Within r2SCAN+rVV10//rev-vdW-DF2, the reaction Ru(C6H6)(chd)* → Ru(cyclo[CCHCHCHCHCH])(chd)* + H* on Al-terminated RuAl(100) precovered with 14.9 Al per nm² (1.61 nm² cell, chd: 1,3-cyclohexadiene) (remark: the same calculation in rev-vdW-DF2 missed its lab check on clean surfaces' barriers; the layer is metastable; it binds differently on the clean surface) is found to have an ETS(covered) − ETS(clean), both relative to the gas phase of 0.04 eV.